Formula	Symmetry	Method	Volume [Å³ per atom]
MnNi7	P-6m2	r2SCAN	10.9